1. tetragonal GeO2, arsenic substituting for germanium adjacent to silicon substituting for germanium, charge -1, atom: As with 6 O at 2.02 to 2.05 Å, part of the defect: r²SCAN ΔSCF (remark: such values missed their lab check) As 3d core-level binding energy shift relative to substitutional As on the Ge site in charge state +1 -2.85 eV, initial-state component of the As 3d XPS chemical shift, referenced to arsenic substituting for germanium in the +1 charge state -3.15 eV, final-state screening term in ΔE_B(As 3d) relative to As_Ge(q = +1) 0.30 eV
2. zinc-blende AsGa, carbon substituting for arsenic adjacent to gallium on the arsenic site, charge +1, atom: As with 4 Ga at 2.45 to 2.50 Å, 4.2 Å from the defect: PBEsol ΔSCF on r²SCAN geometries (remark: such values missed their lab check; the ground state's spin is unsure; one k-point can split like atoms by about 0.3 eV; less sure, as charge may have moved towards the hole) As 3d core-level shift relative to the perfect crystal 0.23 eV